Simulation summary

| Compound | Theory | Remark | Log10 of the backward rate constant in s⁻¹ (300 °C, per site at unit coverages) |
|---|---|---|---|
| Al(CH3)3F* + PtF5* → Al(CH3)2F* + Pt(CH3)F5* on Pt(111) | harmonic transition-state theory on optB88-vdW//rev-vdW-DF2 | the same calculation in rev-vdW-DF2 missed its lab check on barriers; a bond is so stretched that an adsorbate may be little more than its pieces; only an estimate, as no saddle converged | -4.0 |